HSE06 predicts that the point defect v_Cu in ordered CuGa₀.₅Al₀.₅Te₂ in No. 82 (site 2c at 0 0.5 0.25) has an acceptor ionization energy (0/−1) of 0.04 eV and an E_CBM - E(0/−1) of 1.55 eV. r²SCAN+rVV10 with HSE06 band edges gives Br on S's site in PtP2S6 in C2 (site 4c at 0.24 -0.0 0.76, in the growth that favours it most) a formation energy with the Fermi level at midgap of 1.64 eV. r²SCAN+rVV10 with HSE06 band edges gives the point defect Te_I in α-beryllium diiodide in No. 72 a ZPL of the conduction-band-to-defect transition (initial charge state 0) of 2.61 eV, a Franck–Condon relaxation energy on electron trapping by the 0 charge state of 0.43 eV, a mean phonon energy ħω for electron capture at q = 0 of 43 meV, a classical activation energy for non-radiative electron capture by a centre of charge 0 of 2.79 eV, a photoluminescence peak energy for radiative recombination of a conduction-band electron with the defect in charge state 0 of 2.18 eV and a 300 K emission peak width (FWHM) for capture of a CBM electron by the 0 charge state of 0.39 eV. r²SCAN+rVV10 gives the point defect v_Ga (q = 0) in ordered In₀.₂₅Ga₀.₇₅Sb in No. 215 (Ga-rich) an E_f of 2.02 eV. r²SCAN predicts that the (101) surface of V5SiC2 in I4/mcm (ending in V over C) has a work function Φ of 3.55 eV. r²SCAN gives an isolated Ge solute atom in Ru₇IrO₁₆ in No. 71 (remark: it replaces Ru) a dissolution enthalpy under solute-saturated conditions of 0.32 eV and a volume difference relative to the pure host of -2.7 Å³ per solute atom. r²SCAN+rVV10 with HSE06 band edges gives Te on Al's site in InAlTe3 in Cc (in the growth that favours it most) (remark: further charges may be stable) an energy of formation for net charge +1 with the electron chemical potential at the VBM of 0.91 eV, an energy of formation for net charge 0 with the electron chemical potential at the VBM of 1.25 eV, an energy of formation for net charge -1 with the electron chemical potential at the VBM of 1.97 eV, an energy of formation for net charge -2 with the electron chemical potential at the VBM of 3.48 eV and an energy of formation for net charge -3 with the electron chemical potential at the VBM of 4.89 eV. HSE06 on a learned potential's paths gives silver interstitial migration in Ag₂MgSiTe₄ in No. 121 (ion charge: 1, path: the easiest) a migration energy ΔEm of 0.23 eV. r²SCAN gives the point defect v_Re (q = 0) in YbRe₃O₁₂ in No. 176 (Re-rich) an E_f of 6.98 eV. DD-RSH-CAM predicts that the point defect Pd_Sn in rutile stannic oxide has a ZPL of the conduction-band-to-defect transition (initial charge state +1) of 2.65 eV, a Franck–Condon relaxation energy on electron trapping by the +1 charge state of 1.11 eV, a mean phonon energy ħω for electron capture at q = +1 of 51 meV, a lower bound on the HR factor for electron capture at charge +1 of 21.6, a classical activation energy for non-radiative electron capture by a centre of charge +1 of 0.54 eV and a photoluminescence peak energy for radiative recombination of a conduction-band electron with the defect in charge state +1 of 1.54 eV. r²SCAN+rVV10 with HSE06 band edges predicts that interstitial H in 2H-MoSe2 in P63/mmc has a zero-phonon line for hole capture in charge state 0 of 1.05 eV, a relaxation energy E_rel (hole capture, initial charge 0) of 0.14 eV, an avg. phonon energy (h⁺ capture at q = 0) of 25 meV, a lower bound on the HR factor for hole capture at charge 0 of 5.5, a classical activation energy for non-radiative capture of a hole by the defect with charge 0 of 1.50 eV and an Eem (radiative h⁺ capture, initial charge 0) of 0.91 eV. r²SCAN with HSE06 band edges predicts that the point defect v_Ba in BaRh₂Si₉ in No. 15 has an acceptor ionization energy (0/−1) of 0.00 eV, an E_CBM - E(0/−1) of 0.34 eV, an E(−1/−2) - E_VBM of 0.01 eV and an E_CBM - E(−1/−2) of 0.33 eV. HSE06 predicts that Be_B–B_N in h-boron nitride (remark: B_N–Be_B(+3) may not be converged) has a defect magnetic moment μ in the q = +3 state of 0 μ_B. r²SCAN+rVV10 on a learned potential's paths predicts that indium interstitial migration in zinc blende indium(III) arsenide in No. 216 (ion charge: 3, path: the easiest) has a migration energy ΔEm of 0.79 eV. r²SCAN predicts that the (1 0 0) face of Pd₁₆S₇ in No. 217 (outermost layer 2 Pd, subsurface 2 Pd and 2 S) has a work function Φ of 4.63 eV. HSE06 gives antimony(III) phosphate (SbPO₄) in No. 11 a calculated monolayer band gap of 5.85 eV. r²SCAN+rVV10 predicts that HfZrBi4 in P2/m has a minimum Hf–Bi interatomic distance of 3.14 angstrom and a minimum Zr–Bi interatomic distance of 3.15 angstrom. r²SCAN+rVV10 predicts that Ca₇LaN₃ in No. 156 has a minimum La–N interatomic distance of 2.42 angstrom and a minimum Ca–N interatomic distance of 2.45 angstrom. r²SCAN with HSE06 band edges gives N on S's site in RhSnS in P21/c (in the growth that favours it most) an energy of formation for net charge +1 with the electron chemical potential at the VBM of 3.56 eV, an energy of formation for net charge 0 with the electron chemical potential at the VBM of 3.57 eV and an energy of formation for net charge -1 with the electron chemical potential at the VBM of 3.71 eV. r²SCAN gives a neutral Ba vacancy in 4H-BaRuO3 in P63/mmc (site 2a at 0 0 0, Ba-rich) a formation energy without structural relaxation of 6.89 eV and a total moment difference (final − initial) of 0.4 μ_B. r²SCAN predicts that the (1 0 3) face of ZrTiAs in No. 139 (outermost layer half a plane of Ti, subsurface As) has an outward relaxation of surface Ti atoms relative to the slab center of -0.16 angstrom. r²SCAN gives the (100) surface of CaAuIn in Pnma (ending in Ca over In) a γ_surf of 0.90 J/m^2. r²SCAN+U+rVV10 predicts that Pb₂Mn₃O₈ in No. 12 has a distance to the convex hull of 0.0 meV per atom, a volumetric mass density of 6.96 g cm⁻³ and a DFT+SOC formation energy of -1.679 eV/atom. r²SCAN with HSE06 band edges predicts that the point defect N_O in La₂YRhO₆ in No. 14 (site 4e at 0.37 0.21 0.06) has an acceptor ionization energy (0/−1) of 1.58 eV and an E_CBM - E(0/−1) of 2.05 eV. r²SCAN gives the (1 1 1) face of Ba₂LaTaO₆ in No. 14 (outermost layer 2 O, subsurface 2 O and O, from the bulk band edges) a VBM depth below vacuum of 5.61 eV. r²SCAN gives the (1 1 1) face of Hf₃SiO₈ in No. 215 (outermost layer O, subsurface 3 O and Hf₃Si, from the bulk band edges) a VBM depth below vacuum of 7.21 eV. r²SCAN with HSE06 band edges predicts that the point defect Sn_Bi in Sr₂Bi₂O₂S₃ in No. 12 has an E(+1/−1) - E_VBM of 0.81 eV and an E_CBM - E(+1/−1) of 1.27 eV. r²SCAN+rVV10 predicts that Ta₂RhS₆ in No. 12 has a calculated monolayer band gap of 0.00 eV. r²SCAN with HSE06 band edges predicts that the point defect F_O in cadmium pyroborate (Cd₂B₂O₅) in No. 2 (site 2i at 0.26 0.29 0.52, in the growth that favours it most) has an energy of formation for net charge +1 with the electron chemical potential at the VBM of -1.95 eV and an energy of formation for net charge -1 with the electron chemical potential at the VBM of 6.01 eV. r²SCAN+rVV10 predicts that the (1 1 0) face of anti-Th3P4-type La₄Bi₃ (outermost layer Bi, subsurface La and, on the other side, outermost layer La, subsurface Bi) has a mean specific surface energy of 0.95 J/m^2 and a directionally averaged mean tensile surface stress f of 0.4 N/m. r²SCAN with HSE06 band edges gives the point defect Nᵢ in BaHfN₂ in No. 129 (remark: further charges may be stable) a number of unpaired electrons in the +1 charge state of 2, a number of unpaired electrons in the 0 charge state of 1 and a number of unpaired electrons in the -1 charge state of 0.00. HSE06 gives the (0001) surface of GaGeAsS in P3m1 (ending in S over Ga, from the bulk band edges) a VBM depth below vacuum of 5.17 eV.